First-principles data

According to r2SCAN, LaPt2Al2(0 0 1) (space group I4/mmm) has an E_vac − EF of 2.22 eV.
At the r2SCAN level, B20 cobalt monosilicide(2 1 0) (space group P213) (no spin) shows an E_vac − EF of 4.88 eV. Experiment gives CoSi (P213) a work function of 4.87 eV (polycrystal).
According to r2SCAN, HfGa(0 1 1) (space group Pbcm) has an E_vac − EF of 4.13 eV.
At the r2SCAN level, the (100) surface of Y5Ge4 (space group Cmce) shows an E_vac − EF of 4.58 eV.
According to r2SCAN, HfPdGa2(1 1 0) (space group Pnma) has an E_vac − EF of 4.26 eV.
According to r2SCAN, the (311) surface of Sc2ZrAg (space group Fm-3m) has an E_vac − EF of 3.20 eV.
According to r2SCAN+rVV10, Th2Al(1 0 1) (space group I4/mcm) has an E_vac − EF of 3.23 eV.
At the r2SCAN+rVV10 level, Pt2CuSn4(0001) (space group R-3m) shows an E_vac − EF of 4.43 eV.
At the PBEsol level, Sc5Pd2Ga5(1 0 3) (space group Immm) shows an E_vac − EF of 3.84 eV.
At the r2SCAN level, Co3Ga2(02-21) (space group R-3m) shows an E_vac − EF of 4.65 eV.
According to r2SCAN, Ta2MoBe2(3 0 1) (space group P4/mbm) has an E_vac − EF of 4.32 eV.
According to r2SCAN, YMoN2(10-12) (space group P63/mmc) has an E_vac − EF of 3.06 eV.
At the r2SCAN level, Sr2Mg2Ga15(01-12) (space group R-3m) shows an E_vac − EF of 3.81 eV.
At the r2SCAN level, the (120) surface of MoRu3P2 (space group Pmc21) shows an E_vac − EF of 4.44 eV.
According to r2SCAN, Ti5O2(1 0 0) (space group C2/c) has an E_vac − EF of 3.15 eV.
At the r2SCAN level, CuPd5Te8(3 1 0) (space group F-43m) shows an E_vac − EF of 4.92 eV.
According to r2SCAN, TiVIr2(0 1 0) (space group Cmcm) has an E_vac − EF of 4.40 eV.
At the r2SCAN level, Fe4AlGe(11-20) (space group P3m1) shows an E_vac − EF of 4.64 eV.
At the r2SCAN level, the (112) surface of ZrIrAs (space group Pnma) shows an E_vac − EF of 4.22 eV.
According to r2SCAN, ScMn2Pt9(1 1 1) (space group P4/mmm) has an E_vac − EF of 4.72 eV.
According to r2SCAN, Sc2PdGe(2 1 1) (space group Fm-3m) has an E_vac − EF of 3.54 eV.
At the r2SCAN level, the (201) surface of Hf2Cr2C3 (space group C2/m) shows an E_vac − EF of 3.98 eV.
According to r2SCAN, Nb2OF5(1 1 2) (space group I4/mmm) has an E_vac − EF of 4.82 eV.
According to r2SCAN, ZrPdSb(0 1 3) (space group Pnma) has an E_vac − EF of 3.99 eV.